Simulation summary

| Compound | Space group | System | Method | Quadrupole coupling constant CQ(²⁷Al) [MHz] | Atomic spin population (Voronoi partitioning) [electrons] |
|---|---|---|---|---|---|
| α-Al2O3 | R-3c | Ca on Al's site next to a vacancy of O, charge +2, spin 1/2, about C1 symmetry, nucleus: Al with 6 O at 1.84 to 2.02 Å, 2.02 Å from the atom with the most spin | DD-PBE0 on HSE06 geometries | 3.31 | -0.006 |